First-principles data

At the DFT-PBEsol level, a neutral O vacancy (site 3 of 3) in Cs3MnO3 in P1 (28-atom cell, from the pure elements) shows a defect formation energy of 4.3 eV.

According to r2SCAN-L, a zirconium atom occupying a plutonium lattice site in fluorite-type plutonium(II) hydride (substitution level 1/8) (remark: not the ground state; doubtful: it includes the strain energy of another functional's geometry) has a substitution energy E_sub of -0.2 eV.